According to rev-vdW-DF2, SiCl3 adsorbed on the Si-terminated NiSi2(111) surface pre-covered by 7.8 O nm⁻² (lateral cell area: 1.15 nm²) (remark: the surface itself rearranges; the layer rearranges into a lower form than its reference; the layer has a lower arrangement that the search missed; the search may have missed a lower arrangement of the layer; may include a further rebuilding of the surface) has a d(Si_ads–Ni_surf), shortest of 2.33 Å, a shortest adsorbate-surface Si-Si bond length of 2.88 Å and a longest Cl-Si bond length in the adsorbate of 2.09 Å.